DFT results

harmonic transition-state theory on rev-vdW-DF2 gives CH3OH* scission to CH2OH* + H* on Si-terminated ZrSi2 (021) (axis convention c < a < b) (remark: this method missed its lab check on barriers) a log₁₀ of the forward rate constant kf (s⁻¹) at 200 °C of -1.5, a log₁₀ of the forward rate constant kf (s⁻¹) at 300 °C of 0.8, a log₁₀ of the forward rate constant kf (s⁻¹) at 400 °C of 2.5, a log10 of the site-normalized backward rate constant in s⁻¹ at unit coverages, 300 °C of -5.1 and a log10 of the reactive uptake coefficient per gas-surface collision at T = 300 °C of -9.2. harmonic transition-state theory on r²SCAN+rVV10//rev-vdW-DF2 predicts that WOCl4(ads) → WCl4(ads) + O(ads) on WSi2(112) (tetragonal, Si termination, H precoverage 7.2 nm⁻²) (supercell area of 1.24 nm²) (remark: the same calculation in rev-vdW-DF2 missed its lab check on clean surfaces' barriers; the layer rearranges into a higher form than its reference, and a lower one may exist; DFT didn't follow the whole path; may be too fast, as any rise to the separated fragments isn't counted) has a log₁₀ of the forward rate constant kf (s⁻¹) at 200 °C of -0.6, a log₁₀ of the forward rate constant kf (s⁻¹) at 300 °C of 1.8 and a log₁₀ of the forward rate constant kf (s⁻¹) at 400 °C of 3.5.